When Ge substituting for P (next to 4 In) in In4AlP2As3 (Imm2) (1 in 6) is calculated with HSE06, the calculated widest gap near the Fermi level is 0.843 eV and the calculated gap between filled and empty levels is 0.000 eV.
We ran HSE06+D3(BJ) on an I dopant on a S site (next to 3 Bi) in monoclinic Bi$_3$SbS$_3$Te$_3$ (Cm, monoclinic) (1 out of 9) and found that its calculated widest gap near the Fermi level is 0.703 eV and its calculated gap between filled and empty levels is 0.000 eV.
When a neutral H interstitial defect in trigonal Ba$_3$AgSb$_2$O$_9$ (P$\bar{3}$m1, trigonal) (periodic cell with 45 atoms) is calculated with LDA (remark: doubtful: a missing or small moment may come from starting with too little spin, or none), the density of states within about 0.4 eV of the Fermi level is 0.219 states/eV per atom.
Experiment gives PrCu2Si2 (I4/mmm) a = 4.085, c = 9.931 Å (ThCr2Si2 type, powder, 300 K, X-ray diffraction). When tetragonal PrCu2Si2 (No. 139) is calculated with PBEsol, the lattice constant a is 4.010 Å, the lattice constant c is 9.866 Å, the density is 6.787 g/cm³, the mean distance to the nearest neighbour is 2.515 Å and the shortest distance between two atoms is 2.371 Å.